According to PBEsol on HSE06 geometries, Be on Ga's site next to Fe on Ga's site in wurtzite GaN in P63mc (charge -1, spin 5/2, about C1 symmetry, nucleus: Ga with 4 N at 1.93 to 1.96 Å, 3.22 Å from the atom with the most spin) has a quadrupole coupling eQVzz/h of ⁶⁹Ga of -2.76 MHz and a net spin on the atom (in its Voronoi cell) of 0.014 electrons.